InAlSb2 (P-4m2)
functional: Boltzmann equation in r2SCAN+rVV10
r2SCAN BTE coherent share of κ_lat at 300 K: 0.28 %
lattice thermal conductivity anisotropy κ_max/κ_min at 300 K (dispersion-corrected r2SCAN): 1.26
minimum over directions of the lattice thermal conductivity (LTC) at 300 K using r²SCAN with a dispersion correction: 13.75 W m-1 K-1
r2SCAN+vdW average phonon linewidth-to-frequency ratio at 300 K: 0.6 %
direction-averaged lattice contribution to the thermal conductivity at 300 K from Boltzmann transport theory at the r2SCAN level: 16.18 W m-1 K-1

La4Ga6O15 (#46)
functional: Boltzmann equation in r2SCAN
r2SCAN BTE coherent share of κ_lat at 300 K: 55.43 %
r2SCAN BTE mode-averaged phonon linewidth normalized by frequency at 300 K: 4.81 %